Calculated properties

According to rev-vdW-DF2, HCOO adsorbed on Ru(10-15) precovered with 8.9 CO per nm² (1.35 nm² cell) (remark: the search may have missed a lower arrangement of the layer) has a minimum adsorbate–surface O–Ru distance of 2.12 angstrom, an internal O-C bond length of the adsorbate of 1.27 angstrom and an internal C-H bond length of the adsorbate of 1.11 angstrom.